First-principles data

At the HSE06 level, Os1 Sb1 Te1 in P2_1/c shows a calculated least direct gap of 1.78 eV. According to HSE06+D3, Cs5BiO in Immm has a calculated band gap of 0.84 eV. At the LDA level, Ge2 Sc1 in Cmcm shows a shear modulus of 69 GPa and a Young's modulus of 167 GPa. At the r2SCAN+rVV10 level, Ba5 Bi5 In4 in P4nc shows a magnetic moment of 0.00 μB per atom. At the AMSET (on r2SCAN's bands) level, Ce1 Cu1 Rb1 Se3 in Cmcm shows a mobility of electrons in the photodiode of 0.1 cm²/(V s) and a mobility of holes in the photodiode of 5.0 cm²/(V s). According to r2SCAN, Cu2 S1 Se2 Sn1 in Cc (temperature: 300) has a share of the heat-carrying phonons' scattering that is by four-phonon collisions at 300 K by the Boltzmann equation in r2SCAN of 12.8 % and a free path beyond which half of the heat is carried at 300 K by the Boltzmann equation in r2SCAN of 136.5 nm. According to r2SCAN+rVV10, Cu2 S2 Se2 Si1 Zn1 in C2 has a magnetic moment of 0.00 μB per atom. At the r2SCANh level, Ga2SiTe in I-42d shows a calculated least direct gap of 1.66 eV, a density of 4.77 g/cm³ and an energy above competing phases of 22 meV/atom. According to r2SCAN+rVV10, rhombohedral BiAlO3(11-20) surface (remark: perhaps lowered by a distortion) has a surface energy of 1.27 J/m². At the r2SCAN level, Mg4 N4 Zr1 in P-1 shows an electronic permittivity by r2SCAN of 5.50. At the HSE06 level, Ag2 Co1 Cu1 O4 in P2/m shows a calculated least direct gap of 1.66 eV and a calculated band gap with spin-orbit coupling of 1.40 eV. According to r2SCAN, Y3Ir2In3 in P-62m has a width of the hyperbolic range of photon energy of 0.00 eV, a chroma C* of 6, a lightness L* of 80, a redness a* of 0.00, a yellowness b* of 6 and a least plasma energy over polarisations of 3.38 eV. According to r2SCAN, for the best-conducting or the mean polarisation, Nb5 Rh1 in C2/m has an energy of the lowest plasmon for the best-conducting or the mean polarisation of 10.64 eV. At the r2SCAN level, F2 Mg1 in Pbcn shows a shear modulus of 53 GPa and a Young's modulus of 136 GPa. Experiment gives F2 Mg1 (P42/mnm) a shear modulus of 54.7 GPa and a Young's modulus of 138 GPa (298 K). At the r2SCAN+rVV10 level, CaPbTe2 in P4/mmm shows a shear modulus of 26 GPa and a Young's modulus of 64 GPa. According to PBE0, Hf1 O4 Sr2 in P4_2/ncm has a formation energy of -3.27 eV per atom. According to r2SCAN0, Mg7Al22O40 in Cm has a formation energy of -3.30 eV per atom. At the r2SCAN+rVV10 level, Al2 Ge3 La2 in C2/m shows a volume of 23.6 Å³ per atom. At the r2SCAN+rVV10 level, In1 S3 Sm1 in Pnma shows a formation energy of -1.56 eV per atom. At the r2SCAN level, Ag1 Cd7 in P-6m2 (spin-orbit: if heavy) shows a resistivity at 300 K of a square wire 8 nm wide in r2SCAN, with any correction for spin-orbit coupling of 19.0 μΩ cm. At the r2SCANh level, Nb5 O9 Sr2 in P4/mmm shows a magnetic moment of 0.01 μB per atom. According to r2SCAN+D4, Ge1 Se1 in Cmcm has a shear modulus of 17 GPa and a Young's modulus of 43 GPa. According to HSE06, Ga1 O4 Ta1 in Pnc2 has a volume of 10.6 Å³ per atom. At the r2SCAN, from the Fermi surface level, Rh2 Sr1 in Fd-3m shows a mean plasma frequency of 4.38 eV.